DFT results

chlorinated α-Al2O3 (0001) surface with 5.1 terminal Cl and 5.1 bridging OH groups per square nanometre, reaction O-H* + ZrCp(NMe2)3 → O-Zr(C5H5)(NMe2)2* + HNMe2 (first ligand exchange), 1.37 nm² slab cell | transition-state theory on r2SCAN+rVV10 (remark: this method missed its lab check on barriers; a higher saddle may lie on the way; a lower path may exist; the saddle covers only a later part of the step) | log k (base 10, s⁻¹) relative to an intermediate as the starting state, T = 100 °C -47.8 | log k (base 10, s⁻¹) relative to an intermediate as the starting state, T = 200 °C -34.9 | log k (base 10, s⁻¹) relative to an intermediate as the starting state, T = 300 °C -26.6 | log k (base 10, s⁻¹) relative to an intermediate as the starting state, T = 400 °C -20.7
polar orthorhombic HfO2 (space group Pca2_1) with 3.12% of the cations replaced by Al and 3.12% by P, zero pressure, one Hf30AlPO64 SQS | HSE06 (remark: not checked against measurements; a more distorted form of the stress-free polar phase is lower) | a lattice parameter 5.267 Å | lattice constant b 5.027 Å | lattice parameter c 5.059 Å
RuSi in Pm-3m, Al migration by the vacancy mechanism, on Ru's site, paired with a vacancy of Ru | PBEsol on r2SCAN geometries (remark: not checked against measurements; an upper bound; activation energies built on it missed their lab check) | migration energy for three-dimensional diffusion 3.86 eV | energy of the highest solute–vacancy exchange transition state above the lowest-energy solute–vacancy pair 1.28 eV
HfF4(100) plus one HfF4 unit, ligand transfer F* + Hhfac → hfac* + HF, which hands hfac to the added Hf atom (originally bonded to 6 F), lateral cell area of 1.52 nm² | ωB97M-V//r2SCAN+rVV10 (remark: not checked against measurements) | E(most strongly bound state found) − E(separated reactants) -1.53 eV
hydroxylated monoclinic HfO2(-111), with 2.3 terminal OH and 2.3 bridging OH per nm², Cl atom (bonded to Ge, and to Hf of the surface) of intact adsorbed GeCl4, coverage 0.76 per nm² | r2SCAN ΔSCF on r2SCAN+rVV10 geometries (remark: not checked against measurements; at best metastable, as a reacted form is lower) | chemical shift ΔE_b of the chlorine 2p3/2 binding energy relative to chlorine bonded to germanium in GeCl4 vapour -2.75 eV | ΔBE_initial(Cl 2p3/2) vs. Cl bonded to Ge in GeCl4(g) -1.33 eV | Cl 2p3/2 core-level shift minus its initial-state part, relative to Cl bonded to Ge in gas-phase GeCl4 -1.42 eV
Al in Fm-3m, #225, interstitial S at the 60° dislocation with Burgers vector b = 1/2⟨110⟩, b = 1/2⟨110⟩, line direction ⟨110⟩, slip plane (111), defect spacing of 8.5 Å along the line | r2SCAN on PBEsol geometries (remark: this method missed its lab check) | binding energy to the dislocation (positive = attractive) 2.38 eV
a shorted capacitor of polar (Pca21) ZrO2 (111) between Ru(0001) electrodes, 6 cation planes thick, hcp Ru strained to fit the film, abrupt single-domain model, polarization counted from cubic fluorite, with 1/2 O added and 1/2 H added for each outermost cation at its top interface, polarized away from the top interface | LDA on r2SCAN+rVV10 geometries (remark: not checked against measurements) | through-thickness electric field in the film (positive along P, negative against it) -0.3 MV/cm
amorphous Ga2O3, O atom (bonded to 4 Ga at 1.91 to 2.23 Å), defect-free, quenched sample 8 | LAK on r2SCAN geometries (remark: such values missed their lab check; a learned potential made the glass) | ¹⁷O quadrupole coupling C_Q (eQV_zz/h) 2.12 MHz
amorphous In-Ga oxide (In:Ga = 1:2), O atom (bonded to 2 In and 1 Ga at 1.85 to 2.24 Å), defect-free, quenched sample 4 | r2SCAN with semicore states (remark: such values missed their lab check; a learned potential made the glass; the sign means little, as η is near 1) | ¹⁷O quadrupole coupling C_Q (eQV_zz/h) 3.55 MHz
Zn substituting for Al near the a-Al2O3/a-InGa3Zn2O8 interface, layer: amorphous InGa3Zn2O8, distance from interface 1: 0.2 Å, bonded atoms: 5 O | HISS (remark: one site in one model; involves a charge at which the stack's own anions bond to each other; the same calculation in HSE06 missed its lab check) | disproportionation energy U_eff for 2 D^q → D^(q+1) + D^(q−1), q = 0 -0.74 eV
Ir(111), with a quarter layer of O in fcc hollows (2×2), band of the wag of CH2 bonded to two C (2 modes per cell) at the reacting site after the step Ru(EtCp)2 → C14H17Ru* + H* (Ru(EtCp)2 dissociates at a C-H bond of an ethyl's CH3), 1.0 nm² cell | rev-vdW-DF2 (remark: such values missed their lab check in r2SCAN+rVV10; the product may have lower forms) | intensity-weighted centroid of the harmonic frequencies 1274 1/cm
monoclinic ZrO2 in P21/c, #14, Cl-vacancy pair (Cl_O–V_O), charge +2, spin 1/2, on the O site with 3 Zr at a mean 2.09 Å and the O site with 3 Zr at a mean 2.09 Å, about C1 symmetry, nucleus: Zr with 5 O at 2.02 to 2.14 Å and 1 Cl at 2.43 Å, 3.61 Å from the atom with the most spin | HSE06 (remark: hardly checked against measurements for such a metal; the orbital term is left out, and may be large; the isotropic part lacks core polarization) | ⁹¹Zr anisotropic hyperfine coupling constant b (A∥ = a + 2b) -6.59 MHz
substitutional H at the Mo site 2.4 Å below the Si-terminated Mo3Si(110) surface, H relaxed to one side of the vacancy, including the energy of vacancy formation | rev-vdW-DF2 | vertical offset of H above the highest atoms of the clean substrate -1.72 Å | off-center displacement of H 1.18 Å | shortest H–Mo distance 1.83 Å | shortest H–Si distance 2.00 Å | Bader charge of the hydrogen atom -0.33 e | maximum displacement of the host atoms 0.50 Å
pristine Si0.5Ge0.5(100) with buckled dimers in a p(2×2) arrangement, Cl atom (in Cl3Ti; bonded to Ti, and to Si of the surface; one of 2 alike) of reacted TiCl4 (split into Cl3Ti (on Ge and Si) and Cl (on Si)), coverage = 0.82/nm2 | r2SCAN+rVV10 (remark: one random arrangement of the alloy; other products may be lower) | bonded Cl–Ti distance 2.50 Å | bond length between adsorbate Cl and surface Si 2.21 Å | vertical offset Δz from the highest non-H atom of the pre-adsorption surface 1.3 Å
HCl-covered hexagonal La2O3(0001) (11.6 HCl per nm², starting from the bare surface), lateral cell area of 1.20 nm² | r2SCAN+rVV10 (remark: a rebuilt layer, which a real surface needn't reach) | number of severed backbonds in the slab cell 35
(101) surface of α-cristobalite SiO2 bearing 2.4 trimethylsiloxy and 2.4 OH groups per square nanometer, C atom (in a molecule with no bond to the surface; bonded to 2 H and 2 C; one of 2 alike) of intact adsorbed BuNH2, coverage = 0.61/nm2 | r2SCAN ΔSCF on r2SCAN+rVV10 geometries (remark: not checked against measurements; one of several forms of this termination) | core-level C 1s binding-energy shift (relative to C bonded to 2 H and 2 C in gaseous BuNH2, a mean over 2 such atoms) -0.82 eV | initial-state part of the C 1s shift (relative to C bonded to 2 H and 2 C in gaseous BuNH2, a mean over 2 such atoms) 0.10 eV | final-state (screening) part of the C 1s shift (relative to C bonded to 2 H and 2 C in gaseous BuNH2, a mean over 2 such atoms) -0.92 eV
amorphous oxide of Ga and Zn in the atomic ratio 5:1, O atom (bonded to 3 Ga; 3.29 Å from the defect) at interstitial H (charge +1; as a hydroxyl; nearest metals Ga at 2.3 Å, Ga at 2.4 Å, Ga at 2.5 Å, Ga at 2.6 Å and Ga at 3.4 Å) | LAK on r2SCAN geometries (remark: such values missed their lab check; a learned potential made the glass; includes a lasting rearrangement of the glass) | ¹⁷O quadrupole coupling C_Q (eQV_zz/h) 6.27 MHz
RhSi in Pnma, #62, Sc diffusing by the vacancy mechanism, substitutional on the Rh site, paired with a Rh vacancy, b < a < c setting | RPBE on r2SCAN geometries (remark: not checked against measurements; an upper bound; activation energies built on it missed their lab check) | energy barrier for migration parallel to [010] 2.80 eV | upper-bound migration barrier for diffusion in the (001) plane 2.81 eV | upper bound on the migration barrier for three-dimensional diffusion 3.23 eV | energy of the highest solute–vacancy exchange transition state above the lowest-energy solute–vacancy pair 1.50 eV
reaction Sc(N(CH3)2)3* → Sc(CH3NCH2)(N(CH3)2)2* + H* on Al/Sc-terminated Al3Sc(111) precovered with 3.4 CH3CH(CH2)CH3 per nm², simulation cell of 2.03 nm² in the surface plane | RPBE//rev-vdW-DF2 | transition-state energy relative to the gas-phase reactant 4.74 eV
a-InGaZnO (In:Ga:Zn = 10:1:1), In atom (with a share of the trapped electrons; neighbours O at 2.11, 2.12 and 2.14 Å; H at 2.25 Å; nearest metal In at 2.87 Å; 1.47 Å from the defect) at an O vacancy with one H 2.3 Å away (charge -1; as H on metal; the missing O was bonded to 3 In; the metals nearest to the vacant site are In at 1.5 Å, In at 1.9 Å, In at 2.3 Å, In at 3.1 Å and In at 3.5 Å) | r2SCAN (remark: not checked against measurements; a learned potential made the glass; it may ionize in a larger cell; metals trap two of the electrons, and in HSE06 such forms are almost never as stable as charge +1; without the cell's charged background, about 0.2 eV higher per unit of positive charge; with the core hole its sign may differ) | initial-state ΔBE(In 1s) vs. the In mean in the defect-free film 0.29 eV | initial-state In 1s core-level binding energy shift relative to the same atom in the defect-free structure 0.18 eV
amorphous oxide of In and Zn in the atomic ratio 1:3, Zn atom (bonded to 4 O; 3.71 Å from the defect) at an O vacancy with one H 3.2 Å away (charge -1; as H on metal; the missing O was bonded to 4 Zn; the metals nearest to the vacant site are Zn at 1.5 Å, Zn at 1.6 Å, Zn at 2.0 Å, Zn at 2.7 Å and Zn at 3.2 Å) | r2SCAN (remark: not checked against measurements; a learned potential made the glass; it may ionize in a larger cell; metals trap two of the electrons, and in HSE06 such forms are almost never as stable as charge +1; without the cell's charged background, about 0.2 eV higher per unit of positive charge; with the core hole its sign may differ) | initial-state ΔBE(Zn 1s) vs. the Zn mean in the defect-free film -0.34 eV | initial-state Zn 1s core-level binding energy shift relative to the same atom in the defect-free structure -0.04 eV
MoSi2 in I4/mmm, #139, Ca incorporated on the Mo sublattice (Ca_Mo) | PBEsol on r2SCAN geometries (remark: not checked against measurements; may not be converged with the cell's size) | solution energy of Ca relative to bulk Ca and bulk Mo 4.36 eV
bare TiN(100), surface Ti atom (bonded to 5 N and H, and to Si of the adsorbate; 0.1 Å below the adsorbate-free surface's top heavy atom) beside the adsorbed product of the step SiH3(NiPr2) → SiH3* + NiPr2*, coverage 0.86 per nm² | r2SCAN ΔSCF on r2SCAN+rVV10 geometries (remark: its lab check passed, but had no case like this; its calibration, in a metal, may not carry over; the product may have lower forms) | Ti 2p3/2 BE (vs. E_F, one-point calibration to experiment) 454.85 eV
SiH3Cl(ads) → SiH3(ads) + Cl(ads) on acac-precovered (2.6 nm⁻²) Co/Si-terminated CoSi(100), 1.56 nm² cell, acac: acetylacetonate | RPBE//rev-vdW-DF2 (remark: not checked against measurements) | energy change of the surface reaction, each species adsorbed on its own 0.12 eV
amorphous oxide of Ga and Zn in the atomic ratio 2:1, O atom (bonded to 1 Ga and 2 Zn; 2.01 Å from the defect) at interstitial H (charge -1; as a hydroxyl; nearest metals Ga at 2.5 Å, Zn at 2.6 Å, Ga at 2.7 Å, Zn at 2.7 Å and Zn at 2.9 Å) | r2SCAN (remark: such values missed their lab check; a learned potential made the glass; metals trap two of the electrons; includes a lasting rearrangement of the glass) | ¹⁷O quadrupole coupling C_Q (eQV_zz/h) 5.09 MHz | EFG asymmetry parameter η 0.69
MFM capacitor at V = 0 (film: Pca21 ZrO2 (001), both electrodes: Mo (110)), 8 cation planes thick, bcc Mo strained to fit the film, abrupt single-domain model, polarization counted from cubic fluorite, with 1/2 O removed and 1/2 F added for each outermost cation at its top interface, at the top electrode | r2SCAN+rVV10 (remark: this method missed its lab check; includes any change in the interface's bonding) | electron barrier change ΔΦ_n upon polarization switching (away from the electrode minus toward it) -0.24 eV | effective screening length of the electrodes -0.019 Å
amorphous oxide of In and Ga in the atomic ratio 2:1, O atom (neighbours In at 2.06 Å (which has 6 O), In at 2.09 Å (5 O), In at 2.12 Å (6 O), In at 2.36 Å (6 O)), quenched, defect-free, sample ID 4, 1 eV broadening applied, energy calibrant: measured ZnO peak | LAK with a full core hole on r2SCAN geometries (remark: such values missed their lab check; a learned potential made the glass) | O K-edge XANES onset energy at σ = 0.25 Mb 531.68 eV | normalized first moment of the O K-edge XAS spectrum over 528–548 eV 538.63 eV | O K-edge XANES peak energy (peak 1 of 4) 533.3 eV | O K-edge absorption peak energy (2nd of 4 peaks) 536.6 eV | O K-edge absorption peak energy (3rd of 4 peaks) 539.7 eV | 4th peak energy in O K-XANES (of 4 peaks) 545.3 eV
W(110)/m-HfO2(010)/W(110) MIM structure with 5.6 added oxygen atoms per nm², O atom (bonded to 2 Hf at 2.05 to 2.17 Å and 2 W at 2.08 to 2.34 Å; 2.4 Å from the defect's centre; 1.8 Å into the monoclinic HfO2(010) from the electrode's outer plane) at interstitial H (1.3 Å outside the electrode's outer plane) in a stack | LAK ΔSCF on r2SCAN geometries (remark: atoms' shifts narrowly missed their lab check; one small model of the interface; the shift's zero is unsure by a few tenths of an eV) | O 1s core-level binding-energy shift ΔE_B from the mean peak position 3 to 5.5 Å from the metal in monoclinic HfO2(010) with the defect absent -0.04 eV
ZnInGaO4 in R3m, #160, Sr incorporated on the Ga sublattice (Sr_Ga), ordered host, 1×10²⁰ defects per cm³ in charge state -1, excluding free-carrier scattering | r2SCAN + T-matrix and Boltzmann transport (remark: this method missed its lab check on dopants that give free carriers; the real, disordered material conducts heat much less well) | mode-averaged phonon scattering rate at 0.5 THz due solely to defect-induced mass disorder 0.00039 ns⁻¹ | mode-averaged phonon scattering rate at 1 THz due solely to defect-induced mass disorder 0.0065 ns⁻¹ | mode-averaged phonon scattering rate at 1.5 THz due solely to defect-induced mass disorder 0.039 ns⁻¹ | mode-averaged phonon scattering rate at 2 THz due solely to defect-induced mass disorder 0.11 ns⁻¹ | mode-averaged phonon scattering rate at 3 THz due solely to defect-induced mass disorder 0.21 ns⁻¹ | mode-averaged phonon scattering rate at 4 THz due solely to defect-induced mass disorder 2.0 ns⁻¹
the reaction H2* → 2 H* on Rh(111) precovered with 1.9 hfac per nm², 1.57 nm² cell, hfac: hexafluoroacetylacetonate | optB88-vdW//rev-vdW-DF2 (remark: not checked against measurements) | energy change of the surface reaction, each species adsorbed on its own -0.41 eV
the second intermediate in the aqueous cleavage of the Si-O bond of Si(OH)3-OSi(OH)2F (a cluster model of SiO2) by HF with H3O⁺, 3 further explicit waters, etchant at 1 mol/L, its parts already together, associative path; at this point: adduct | ωB97M-V/SMD//B3LYP-D4 | WBI of the Si–O bond to the leaving group 0.34 | intrinsic atomic orbital partial charge on the central silicon atom 1.96 e | IAO partial charge of the leaving oxygen atom -0.86 e | Wiberg bond index of the newly formed Si–F bond 0.55
amorphous oxide of In and Ga in the atomic ratio 1:1, O atom (bonded to 2 In and 1 Ga; 2.20 Å from the defect) at an O vacancy holding one H (charge -1; as H on metal; the missing O was bonded to 1 In and 2 Ga; nearest metals Ga at 2.0 Å, Ga at 2.2 Å, In at 2.3 Å, In at 2.8 Å and In at 3.5 Å) | r2SCAN (remark: not checked against measurements; a learned potential made the glass; metals trap two of the electrons, and in HSE06 such forms are almost never as stable as charge +1; includes a lasting rearrangement of the glass; without the cell's charged background, about 0.2 eV higher per unit of positive charge; with the core hole its sign may differ) | initial-state ΔBE(O 1s) vs. the O mean in the defect-free film -0.30 eV | initial-state O 1s core-level binding energy shift relative to the same atom in the defect-free structure 0.23 eV